Crystal & Space group & Case & Functional & Remark & Static dielectric constant \\
\hline
orthorhombic LaYMo2N6 & Amm2, No. 38 & -2.25% equibiaxial strain in (010), other strain components zero & GGA-PBEsol & doubtful & 25.2 \\